Computed values

Ti5MoCo4 (P4/mmm)
functional: LDA
density of states N(E) averaged over approximately EF ± 0.4 eV: 1.096 states/eV per atom

LiNbO2 (R3m), Mo-for-Nb substitution, substitution level 1/13
functional: r2SCAN
a: 2.888 Å
c-axis length: 15.93 Å
mean dopant–neighbour distance over the 6 closest atoms: 2.131 Å
relative change in mean atomic volume: -0.368 %

inverse trirutile Cr2WO6 (P42/mnm), neutral W-on-Cr antisite, 36-atom cell, from the pure elements
functional: r²SCAN-L
remark: not the ground state; doubtful: it includes the strain energy of another functional's geometry
E_form: 1.5 eV

Ni4Co4Si3Ge (Pm)
functional: PBEsol
ΔHf: -0.5 eV/atom